Simulation summary

InZnAsS (R3m, rhombohedral)
functional: AMSET without the carriers' screening of phonons (r2SCAN's bands fitted to HSE06's, with spin-orbit coupling)
relative contribution of polar optical phonons to hole scattering in the pure crystal at 600 K: 92 %
AMSET p-type PF_best/PF_worst at 600 K and the optimal doping for the best axis: 26.9
maximum p-type power factor along the best axis at 600 K from AMSET: 14.4 μW/(cm K²)
AMSET electrical conductivity at 600 K for a hole concentration of 10¹⁹ cm⁻³: 55 S/cm
hole mobility at p = 10¹⁹ cm⁻³ and 600 K (AMSET): 34 cm² V⁻¹ s⁻¹

Sr4SbI5 (C2/m)
functional: AMSET without the carriers' screening of phonons (r2SCAN's bands fitted to HSE06's, with spin-orbit coupling)
relative contribution of polar optical phonons to hole scattering in the pure crystal at 600 K: 88 %
AMSET p-type PF_best/PF_worst at 600 K and the optimal doping for the best axis: 902.2
maximum p-type power factor along the best axis at 600 K from AMSET: 5.4 μW/(cm K²)
AMSET electrical conductivity at 600 K for a hole concentration of 10¹⁹ cm⁻³: 4 S/cm
hole mobility at p = 10¹⁹ cm⁻³ and 600 K (AMSET): 2 cm² V⁻¹ s⁻¹

SnRhTa (F-43m, cubic)
functional: AMSET without the carriers' screening of phonons (r2SCAN's bands fitted to HSE06's, with spin-orbit coupling)
relative contribution of polar optical phonons to hole scattering in the pure crystal at 600 K: 84 %
AMSET p-type PF_best/PF_worst at 600 K and the optimal doping for the best axis: 1.0
maximum p-type power factor along the best axis at 600 K from AMSET: 69.6 μW/(cm K²)
AMSET electrical conductivity at 600 K for a hole concentration of 10¹⁹ cm⁻³: 21 S/cm
hole mobility at p = 10¹⁹ cm⁻³ and 600 K (AMSET): 13 cm² V⁻¹ s⁻¹

pyrite-type ruthenium diselenide
functional: AMSET without the carriers' screening of phonons (r2SCAN's bands fitted to HSE06's, with spin-orbit coupling)
relative contribution of polar optical phonons to hole scattering in the pure crystal at 600 K: 95 %
AMSET p-type PF_best/PF_worst at 600 K and the optimal doping for the best axis: 1.0
maximum p-type power factor along the best axis at 600 K from AMSET: 73.3 μW/(cm K²)
AMSET electrical conductivity at 600 K for a hole concentration of 10¹⁹ cm⁻³: 10 S/cm
hole mobility at p = 10¹⁹ cm⁻³ and 600 K (AMSET): 6 cm² V⁻¹ s⁻¹

ordered Hg₀.₂₅Zn₀.₇₅S (Pmn2₁, orthorhombic)
functional: AMSET without the carriers' screening of phonons (r2SCAN's bands fitted to HSE06's, with spin-orbit coupling)
relative contribution of polar optical phonons to hole scattering in the pure crystal at 600 K: 96 %
AMSET p-type PF_best/PF_worst at 600 K and the optimal doping for the best axis: 1.3
maximum p-type power factor along the best axis at 600 K from AMSET: 10.7 μW/(cm K²)
AMSET electrical conductivity at 600 K for a hole concentration of 10¹⁹ cm⁻³: 8 S/cm
hole mobility at p = 10¹⁹ cm⁻³ and 600 K (AMSET): 5 cm² V⁻¹ s⁻¹

skutterudite Ge₃Ir₂S₃
functional: AMSET without the carriers' screening of phonons (r2SCAN's bands fitted to HSE06's, with spin-orbit coupling)
relative contribution of polar optical phonons to hole scattering in the pure crystal at 600 K: 98 %
AMSET p-type PF_best/PF_worst at 600 K and the optimal doping for the best axis: 1.1
maximum p-type power factor along the best axis at 600 K from AMSET: 9.5 μW/(cm K²)
AMSET electrical conductivity at 600 K for a hole concentration of 10¹⁹ cm⁻³: 173 S/cm
hole mobility at p = 10¹⁹ cm⁻³ and 600 K (AMSET): 108 cm² V⁻¹ s⁻¹

GaAlN2 (P3m1)
functional: AMSET without the carriers' screening of phonons (r2SCAN's bands fitted to HSE06's, with spin-orbit coupling)
relative contribution of polar optical phonons to hole scattering in the pure crystal at 600 K: 86 %
AMSET p-type PF_best/PF_worst at 600 K and the optimal doping for the best axis: 1.8
maximum p-type power factor along the best axis at 600 K from AMSET: 12.5 μW/(cm K²)
AMSET electrical conductivity at 600 K for a hole concentration of 10¹⁹ cm⁻³: 11 S/cm
hole mobility at p = 10¹⁹ cm⁻³ and 600 K (AMSET): 7 cm² V⁻¹ s⁻¹

SnMgSb₂ (I-42d, tetragonal)
functional: AMSET without the carriers' screening of phonons (r2SCAN's bands fitted to HSE06's, with spin-orbit coupling)
relative contribution of polar optical phonons to hole scattering in the pure crystal at 600 K: 86 %
AMSET p-type PF_best/PF_worst at 600 K and the optimal doping for the best axis: 1.0
maximum p-type power factor along the best axis at 600 K from AMSET: 27.3 μW/(cm K²)
AMSET electrical conductivity at 600 K for a hole concentration of 10¹⁹ cm⁻³: 127 S/cm
hole mobility at p = 10¹⁹ cm⁻³ and 600 K (AMSET): 79 cm² V⁻¹ s⁻¹

2H-zinc sulphide
functional: AMSET without the carriers' screening of phonons (r2SCAN's bands fitted to HSE06's, with spin-orbit coupling)
relative contribution of polar optical phonons to hole scattering in the pure crystal at 600 K: 97 %
AMSET p-type PF_best/PF_worst at 600 K and the optimal doping for the best axis: 1.1
maximum p-type power factor along the best axis at 600 K from AMSET: 13.9 μW/(cm K²)
AMSET electrical conductivity at 600 K for a hole concentration of 10¹⁹ cm⁻³: 11 S/cm
hole mobility at p = 10¹⁹ cm⁻³ and 600 K (AMSET): 7 cm² V⁻¹ s⁻¹

Y2TeSe2 (Immm)
functional: AMSET without the carriers' screening of phonons (r2SCAN's bands fitted to HSE06's, with spin-orbit coupling)
relative contribution of polar optical phonons to hole scattering in the pure crystal at 600 K: 98 %
AMSET p-type PF_best/PF_worst at 600 K and the optimal doping for the best axis: 3.9
maximum p-type power factor along the best axis at 600 K from AMSET: 10.6 μW/(cm K²)
AMSET electrical conductivity at 600 K for a hole concentration of 10¹⁹ cm⁻³: 18 S/cm
hole mobility at p = 10¹⁹ cm⁻³ and 600 K (AMSET): 11 cm² V⁻¹ s⁻¹

lithium gallium sulfide (Pna2₁, orthorhombic)
functional: AMSET without the carriers' screening of phonons (r2SCAN's bands fitted to HSE06's, with spin-orbit coupling)
relative contribution of polar optical phonons to hole scattering in the pure crystal at 600 K: 94 %
AMSET p-type PF_best/PF_worst at 600 K and the optimal doping for the best axis: 1.6
maximum p-type power factor along the best axis at 600 K from AMSET: 5.8 μW/(cm K²)
AMSET electrical conductivity at 600 K for a hole concentration of 10¹⁹ cm⁻³: 6 S/cm
hole mobility at p = 10¹⁹ cm⁻³ and 600 K (AMSET): 4 cm² V⁻¹ s⁻¹

Mg₂Rb₂S₃ (C2/m, monoclinic)
functional: AMSET without the carriers' screening of phonons (r2SCAN's bands fitted to HSE06's, with spin-orbit coupling)
relative contribution of polar optical phonons to hole scattering in the pure crystal at 600 K: 95 %
AMSET p-type PF_best/PF_worst at 600 K and the optimal doping for the best axis: 172.2
maximum p-type power factor along the best axis at 600 K from AMSET: 3.8 μW/(cm K²)
AMSET electrical conductivity at 600 K for a hole concentration of 10¹⁹ cm⁻³: 1 S/cm
hole mobility at p = 10¹⁹ cm⁻³ and 600 K (AMSET): 0.0 cm² V⁻¹ s⁻¹

BaKPSe₄ (Pnma, orthorhombic)
functional: AMSET without the carriers' screening of phonons (r2SCAN's bands fitted to HSE06's, with spin-orbit coupling)
relative contribution of polar optical phonons to hole scattering in the pure crystal at 600 K: 97 %
AMSET p-type PF_best/PF_worst at 600 K and the optimal doping for the best axis: 24.7
maximum p-type power factor along the best axis at 600 K from AMSET: 7.9 μW/(cm K²)
AMSET electrical conductivity at 600 K for a hole concentration of 10¹⁹ cm⁻³: 4 S/cm
hole mobility at p = 10¹⁹ cm⁻³ and 600 K (AMSET): 2 cm² V⁻¹ s⁻¹

HgMgTeSe (R3m, rhombohedral)
functional: AMSET without the carriers' screening of phonons (r2SCAN's bands fitted to HSE06's, with spin-orbit coupling)
relative contribution of polar optical phonons to hole scattering in the pure crystal at 600 K: 94 %
AMSET p-type PF_best/PF_worst at 600 K and the optimal doping for the best axis: 62.6
maximum p-type power factor along the best axis at 600 K from AMSET: 8.5 μW/(cm K²)
AMSET electrical conductivity at 600 K for a hole concentration of 10¹⁹ cm⁻³: 47 S/cm
hole mobility at p = 10¹⁹ cm⁻³ and 600 K (AMSET): 30 cm² V⁻¹ s⁻¹

Au₃K₂RbP₂ (R-3m, rhombohedral)
functional: AMSET without the carriers' screening of phonons (r2SCAN's bands fitted to HSE06's, with spin-orbit coupling)
relative contribution of polar optical phonons to hole scattering in the pure crystal at 600 K: 90 %
AMSET p-type PF_best/PF_worst at 600 K and the optimal doping for the best axis: 1.5
maximum p-type power factor along the best axis at 600 K from AMSET: 11.5 μW/(cm K²)
AMSET electrical conductivity at 600 K for a hole concentration of 10¹⁹ cm⁻³: 12 S/cm
hole mobility at p = 10¹⁹ cm⁻³ and 600 K (AMSET): 8 cm² V⁻¹ s⁻¹

Li2SiS3 (Cmc21)
functional: AMSET without the carriers' screening of phonons (r2SCAN's bands fitted to HSE06's, with spin-orbit coupling)
relative contribution of polar optical phonons to hole scattering in the pure crystal at 600 K: 88 %
AMSET p-type PF_best/PF_worst at 600 K and the optimal doping for the best axis: 2.5
maximum p-type power factor along the best axis at 600 K from AMSET: 10.3 μW/(cm K²)
AMSET electrical conductivity at 600 K for a hole concentration of 10¹⁹ cm⁻³: 5 S/cm
hole mobility at p = 10¹⁹ cm⁻³ and 600 K (AMSET): 3 cm² V⁻¹ s⁻¹